Computed values

r2SCAN + SOC gives Mo3B2 (space group P4/mbm) (remark: not checked against measurements) a (ρ₀λ)_a, constant mean free path of 8.40 ×10⁻¹⁶ Ω m², a ρ₀λ product along c (constant mean free path approximation) of 10.6 ×10⁻¹⁶ Ω m² and an orientation-averaged ρ₀λ figure of merit in the constant-mean-free-path approximation of 9.03 ×10⁻¹⁶ Ω m².
r2SCAN+rVV10 gives a free-standing (001) film of 6 cation layers cut from polar orthorhombic (Pca21) Hf0.5Zr0.5O2 (polar axis c, Hf and Zr in alternate planes, with 2 × (O added as a peroxide) on each face per 26 Å² cell, faces named by its polarization as cut) (remark: not checked against measurements; the film left that phase as it relaxed, and what it became depends on the search; rough, as the bare film leaves this phase) an energy of the peroxide-bearing film minus that of the bare film and the O$_{2}$ consumed, per added O of 0.227 eV.
DD-PBE0 predicts that a peroxide defect formed by hole self-trapping (charge state +2) in amorphous In-Ga-Zn-O (In:Ga:Zn = 5:1:6) (on atoms within a few Å of an O site at the top of the valence band, originally bonded to Zn at 1.89 Å, Zn at 1.93 Å, Zn at 1.95 Å, Zn at 2.04 Å) (remark: a learned potential made the glass; not checked against measurements, and a related check on crystals missed; one site in one model) has a transition level ε(2+/0) measured down from the CBM of 1.76 eV and a transition level ε(2+/0) measured from the VBM of 1.19 eV.
r2SCAN+rVV10 gives the reaction Ru(chd)(CO)3 → Ru(chd)(CO)3* (between the inhibitors; Ru(chd)(CO)3 = tricarbonyl(1,3-cyclohexadiene)ruthenium) at a full inhibitor layer of bis(dimethylamino)dimethylsilane (bound by SiMe2(NMe2)2 → SiC6H17N2* + ½ H2; 1.9 per nm²) on bare Ru(0001) (1.57 nm² cell) (remark: not checked against measurements; the inhibitors move aside, over an unknown barrier; the top may be a constrained point on the way into the layer) a TS energy relative to separated reactants of 0.35 eV and an activation barrier from the adsorbed state of 0.95 eV.
transition-state theory on ωB97M-V//r2SCAN+rVV10 gives the reaction aniline → NHPh* + H* (by N-H scission, opening one of the surface's Si-Si bonds) on Si(100)-(2×1), with one H on each dimer atom (1.18 nm² cell, gas at 10 Pa) (remark: r2SCAN+rVV10 missed its lab check on sticking probabilities; the saddle covers only part of the step) an Arrhenius activation energy of the reaction from the adsorbed state at 250 °C of 1.05 eV, a log10 of the first-order rate constant for reaction of the adsorbed species, in s⁻¹, at 250 °C of 1.1, a common logarithm of the rate coefficient for the reverse process (per second) at 250 °C of -1.6 and a log10 of the forward turnover frequency in s⁻¹ at 250 °C, neglecting the reverse reaction of -7.3.
transition-state theory on optB88-vdW//r2SCAN+rVV10 predicts that the reaction Ru(EtCp)2 → Ru(EtCp)* + EtCp* (Ru(EtCp)2 = bis(ethylcyclopentadienyl)ruthenium) at a full inhibitor layer of aniline (bound by aniline → C6H6N* + ½ H2; 2.0 per nm²) on bare Co(0001) (1.47 nm² cell, gas at 10 Pa) (remark: not checked against measurements; from a constrained structure, not a true saddle; the inhibitors move aside, over an unknown barrier; the product can fall back, so it assumes a further step that takes 1 s; with estimated vibrations) has a log10(net TOF / s⁻¹) at 150 °C, without competing reactions of -8.7, a log10(net TOF / s⁻¹) at 250 °C, without competing reactions of -8.9 and a log10(net TOF / s⁻¹) at 350 °C, without competing reactions of -9.5.
r2SCAN+rVV10 gives an O atom (in ClH3MoO3; bonded to H and Mo; accepting an H bond from O; one of 2 alike) of the adsorbed product of the step O-MoCl2(OH)2* + H2O → O-MoCl(OH)3* + HCl (earlier: MoCl5 binds at O-H and loses Cl as HCl, then H2O replaces the grafted group's Cl with OH, releasing HCl (twice)) on α-cristobalite SiO$_{2}$ (101) with silanol number α$_{OH}$ = 4.9 nm⁻² (single silanols) (coverage 0.61 per nm²) (remark: the product may have lower forms) an interatomic distance between bonded O and H atoms of 0.96 Å, an interatomic distance between bonded O and Mo atoms of 1.94 Å, a hydrogen-bond distance to the H of the donor O–H group of 1.68 Å and a Δz above the uppermost heavy atom of the adsorbate-free surface of 1.1 Å.
LDA predicts that layered hexagonal Al$_{0.83}$Sc$_{0.17}$N doped with 16.7 cat% Ga, held flat (stress-free, one quasi-random Al32Sc8Ga8N48 cell) has a cell length a of 3.346 Å and a c-axis lattice constant of 4.242 Å.